Computed values

a-GaZnO (Ga:Zn = 5:1), O atom (bonded to 3 Ga at 1.85 to 2.07 Å), pristine structure from quench run 6 by r2SCAN with semicore states (remark: such values missed their lab check; a learned potential made the glass) -> ¹⁷O NMR quadrupolar coupling parameter C_Q 5.13 MHz
α-cristobalite SiO2(101) with 4.9 Q³ silanols/nm², C atom (in C7H9Mn; bonded to 2 H and 2 C) of the adsorbed product of the step O-H* + Mn(EtCp)2 → O-Mn(EtCp)* + EtCpH, adsorption density 0.61 nm⁻² by r2SCAN on r2SCAN+rVV10 geometries (remark: the product may have lower forms) -> initial-state Bader charge of C (no core hole) 0.08 e, Bader charge on core-ionised C, counting the hole's positive charge -1.06 e, Bader electrons gained by the adsorbate upon core-hole creation (overestimates the charge transfer) 0.07